DFT (r2SCAN) predicts that CaCuAg (P2_1/c, no. 14) has a shortest Cu–Cu bond length of 2.42 Å, a shortest Cu–Ag distance of 2.61 Å and a shortest Ca–Cu distance of 3.01 Å. DFT (r2SCAN) predicts that RbSrIrH6 (F-43m) has a shortest Ir–H distance of 1.68 Å, a shortest Rb–H distance of 2.82 Å and a shortest Sr–H distance of 2.82 Å. DFT (r2SCAN) predicts that K3Na2TlF9 (P-3m1, no. 164) has a shortest Tl–F distance of 2.14 Å, a shortest Na–F distance of 2.16 Å and a shortest K–F distance of 2.86 Å. DFT (r2SCAN) predicts that KAgS2O7 (P-1, no. 2) has a shortest S–O distance of 1.44 Å, a shortest Ag–O distance of 2.37 Å and a shortest K–O distance of 2.73 Å. DFT (r2SCAN) predicts that Am2O(PO4)2 (Cmce, no. 64) has a shortest P–O distance of 1.52 Å and a shortest Am–O distance of 2.04 Å. DFT (r2SCAN) gives CaNi3P2 (C2/m, no. 12) a shortest Ni–P distance of 2.17 Å and a shortest Ca–P distance of 2.81 Å. DFT (r2SCAN) gives ScNbMo14 (Cmmm, no. 65) a shortest Mo–Mo bond length of 2.68 Å, a shortest Nb–Mo distance of 2.75 Å and a shortest Sc–Mo distance of 2.75 Å. r²SCAN+U+rVV10 predicts that Ni(PF6)2 (P-1) has a shortest P–F distance of 1.55 Å and a shortest Ni–F distance of 2.01 Å. DFT (r2SCAN) predicts that CePaS3 (Pnma, no. 62) has a shortest Pa–S distance of 2.79 Å and a shortest Ce–S distance of 2.86 Å. r²SCAN+rVV10 predicts that YbAtF (P4/nmm, no. 129) has a shortest Yb–F distance of 2.40 Å and a shortest Yb–At distance of 3.33 Å. DFT (r2SCAN) gives BaSc2Ni9 (R-3m, no. 166) a shortest Ni–Ni bond length of 2.38 Å, a shortest Sc–Ni distance of 2.80 Å and a shortest Ba–Ni distance of 2.85 Å. DFT (r2SCAN) predicts that Ag2PdF4 (P2_1/c, no. 14) has a shortest Pd–F distance of 1.97 Å and a shortest Ag–F distance of 2.44 Å. r²SCAN+rVV10 gives KTlZnCl6 (P312, no. 149) a shortest Zn–Cl distance of 2.46 Å, a shortest Tl–Cl distance of 2.60 Å and a shortest K–Cl distance of 3.08 Å. DFT (r2SCAN) gives La2AuGe (P2_1/m, no. 11) a shortest Au–Ge distance of 2.97 Å and a shortest La–Au distance of 3.15 Å. r²SCAN+rVV10 predicts that K2NaIn3Cl6 (C2/m, no. 12) has a shortest Na–Cl distance of 2.63 Å, a shortest In–Cl distance of 2.98 Å and a shortest K–Cl distance of 3.01 Å. r²SCAN+U predicts that MgMn2O4 (magnesium manganese(III) oxide) (I4_1/amd, no. 141) has a shortest Mn–O distance of 1.93 Å and a shortest Mg–O distance of 1.98 Å. r²SCAN+U gives Sr16Ti8O31 (P-1, no. 2) a shortest Ti–O distance of 1.86 Å and a shortest Sr–O distance of 2.46 Å. DFT (r2SCAN) predicts that Sr4ZnIr3O12 (P-1, no. 2) has a shortest Ir–O distance of 1.92 Å, a shortest Zn–O distance of 2.05 Å and a shortest Sr–O distance of 2.45 Å. r²SCAN+rVV10 predicts that K2AcUSe4 (P2/m) has a shortest U–Se distance of 2.99 Å, a shortest Ac–Se distance of 3.09 Å and a shortest K–Se distance of 3.28 Å. r²SCAN+rVV10 gives BaPdTe (P6_3/mmc, no. 194) a shortest Pd–Te distance of 2.72 Å and a shortest Ba–Pd distance of 3.53 Å. DFT (r2SCAN) gives RaMgPH (P3m1, no. 156) a shortest Mg–H distance of 1.90 Å, a shortest Mg–P distance of 2.61 Å and a shortest Ra–H distance of 2.65 Å. DFT (r2SCAN) gives Zr5Ga (P4/mmm, no. 123) a shortest Zr–Ga distance of 2.94 Å and a shortest Zr–Zr bond length of 3.20 Å. r²SCAN+rVV10 gives Pb5S2I6 (C2/m, no. 12) a shortest Pb–S distance of 2.72 Å and a shortest Pb–I distance of 3.20 Å. r²SCAN+rVV10 gives Cs2NaAsBr6 (Fm-3m, no. 225) a shortest As–Br distance of 2.64 Å, a shortest Na–Br distance of 2.85 Å and a shortest Cs–Br distance of 3.89 Å. DFT (r2SCAN) predicts that CrNiAl2 (P4/mmm, no. 123) has a shortest Cr–Al distance of 2.57 Å and a shortest Ni–Al distance of 2.57 Å. r²SCAN+rVV10 gives RbCd4AsP2 (R-3m) a shortest Cd–P distance of 2.57 Å, a shortest Cd–As distance of 2.80 Å and a shortest Rb–P distance of 3.47 Å. DFT (r2SCAN) predicts that Ni2RhCu (Cm, no. 8) has a shortest Ni–Cu distance of 2.50 Å, a shortest Ni–Ni bond length of 2.51 Å and a shortest Ni–Rh distance of 2.52 Å. DFT (r2SCAN) predicts that TiMnCoGa (Pmmm, no. 47) has a shortest Mn–Ga distance of 2.57 Å and a shortest Ti–Co distance of 2.57 Å. r²SCAN+rVV10 predicts that Tl4HfTe4 (R-3) has a shortest Hf–Te distance of 2.84 Å and a shortest Tl–Te distance of 3.22 Å. DFT (r2SCAN) gives Ca2Ir3Ge4 (Cmce) a shortest Ir–Ge distance of 2.47 Å and a shortest Ca–Ge distance of 3.01 Å. r²SCAN+rVV10 gives Li2TlPSe4 (I-42m, no. 121) a shortest P–Se distance of 2.21 Å, a shortest Li–Se distance of 2.63 Å and a shortest Tl–Se distance of 3.25 Å. r²SCAN+rVV10 gives C13H14ClN3O3Pt (P-1, no. 2) a shortest N–Pt distance of 1.94 Å and a shortest H–Cl distance of 2.29 Å.